Task: estimate the WC result for WNi8 (space group I4/mmm, No. 139).
Answer: electronic DOS in a window of about ±0.2 eV centered on the Fermi energy 1.215 states/eV per atom

Q: What does PBEsol give for TiRh4Zn2Ge (space group P4/mmm, No. 123) ((001)-plane biaxial strain: +1%)?
A: The electronic DOS in a window of about ±0.2 eV centered on the Fermi energy is 0.325 states/eV per atom, the strain-induced change in total energy is 2.024 meV per atom and the half-trace of the in-plane stress tensor (compression negative) is 2.052 GPa.

Q: What does HSE06 give for Ta6IrRh (space group Pm-3)?
A: The electronic DOS in a window of about ±0.2 eV centered on the Fermi energy is 0.281 states/eV per atom, the polycrystalline shear modulus in the Voigt-Reuss-Hill approximation is 134.9 GPa, the aggregate Young's modulus Y (VRH) is 343.8 GPa, the C11 is 515.5 GPa, the C12 is 122.5 GPa and the C44 is 104.5 GPa.

Task: estimate the r2SCAN result for ordered Hf1.5Ti2.5Zn (space group Amm2, No. 38) (remark: doubtful: it relaxed to a cell whose proportions differ from the given one's by over 8%).
Answer: electronic DOS in a window of about ±0.2 eV centered on the Fermi energy 1.208 states/eV per atom

Q: What does HISS give for V8CrMo (space group C2/m, No. 12) (at the lattice parameters of TaV8Mo)?
A: The electronic DOS in a window of about ±0.2 eV centered on the Fermi energy is 0.974 states/eV per atom.

Q: What does GAM give for La2Au4Zn2AlGa (space group C222, No. 21) (remark: doubtful: the k-mesh, or the interpolation on it, may be too coarse)?
A: The electronic DOS in a window of about ±0.2 eV centered on the Fermi energy is 0.721 states/eV per atom.

Task: estimate the r2SCAN result for Ag2SrO2 (space group P-3m1, No. 164).
Answer: electronic DOS in a window of about ±0.2 eV centered on the Fermi energy 0.402 states/eV per atom, polycrystalline shear modulus in the Voigt-Reuss-Hill approximation 30.68 GPa, aggregate Young's modulus Y (VRH) 83.10 GPa, C11 137.6 GPa, C12 65.64 GPa and C13 84.67 GPa

Q: What does r2SCAN give for Sr2Rh4NiSb3 (space group P-4m2, No. 115)?
A: The electronic DOS in a window of about ±0.2 eV centered on the Fermi energy is 0.652 states/eV per atom, the near-EF spin polarization is -9.21 % and the largest atomic spin magnetic moment is 0.785 Bohr magnetons.

Task: estimate the PBEsol result for MnNi6Cd (space group P4/mmm, No. 123) (at the lattice parameters of MnNi6Zn).
Answer: electronic DOS in a window of about ±0.2 eV centered on the Fermi energy 1.235 states/eV per atom, near-EF spin polarization -3.92 %, largest atomic spin magnetic moment 2.787 Bohr magnetons, MAE (positive for easy axis) 0.028 meV per atom, uniaxial magnetocrystalline anisotropy constant Ku (positive for easy axis) 0.421 MJ/m³ and M_orb for the most magnetic atomic species 0.018 Bohr magnetons

Task: estimate the MS-B86bl result for A15 Nb3Te.
Answer: electronic DOS in a window of about ±0.2 eV centered on the Fermi energy 0.506 states/eV per atom

Q: What does LDA give for HfTiSi (space group P4/nmm, No. 129)?
A: The electronic DOS in a window of about ±0.2 eV centered on the Fermi energy is 0.669 states/eV per atom.

Task: estimate the r2SCAN result for NbMoIr6 (space group P-6m2, No. 187) (+2.4% axial strain along [1-100] at fixed cross-section) (remark: doubtful: the average over energy may be far from the value at the Fermi level itself, and can even change the other way).
Answer: electronic DOS in a window of about ±0.2 eV centered on the Fermi energy 0.479 states/eV per atom